formula	symmetry	system	theory	formation energy [eV atom⁻¹]
ordered Mg0.25Cd0.25Zn0.5O	P3m1, no. 156	ordered, space group P3m1, 30% unlike pairs	DFT-LDA	-1.75
As2GeS4	Pnma, no. 62	-	DFT (PBE)	-0.16